## Mg7Hf(BO3)6 in #148
derived from the RPA on formation and cohesion (on r2SCAN's orbitals) results
E_form(RPA) normalised by the number of O atoms: -5.26 eV

## hexagonal perovskite Ba5Nb4O15
derived from the RPA on formation and cohesion (on r2SCAN's orbitals) results
E_form(RPA) normalised by the number of O atoms: -5.06 eV